First-principles data

SiP4SeCl2 (P21/c)
functional: r²SCAN with independent particles and HSE06's gap, at long wavelengths
zero-frequency birefringence at the independent-particle level: 0.516
independent-particle refractive index in the long-wavelength limit: 2.42

CsAlSn4Ge (I-4m2), (211) surface
functional: DFT (r2SCAN)
specific surface energy: 0.45 J/m²